Calculated properties

We ran r²SCAN on MgHf2In in P4/mmm and found that its bulk modulus B is 92 GPa.

When DyPdPb in P-62m is calculated with r²SCAN, the bulk modulus B is 94 GPa.

We ran r²SCAN on Nd10S19 in P42/n and found that its bulk modulus B is 82 GPa.

We ran r²SCAN on SrPd4Ge12 in Im-3 and found that its bulk modulus B is 98 GPa.